[PBEsol on HSE06 geometries] rutile SnO2, Zn replacing Sn, charge +1, spin 3/2, about Cs symmetry, nucleus: Sn with 6 O at 2.01 to 2.15 Å, 2.15 Å from the atom with the most spin, mean of 2 alike (remark: a lower, rearranged state exists; not a gapped ground state in this method; the isotropic part lacks core polarization): a_iso(¹¹⁹Sn) = 65.5 MHz, anisotropic ¹¹⁹Sn hyperfine coupling constant b (A∥ = a + 2b) = 1.36 MHz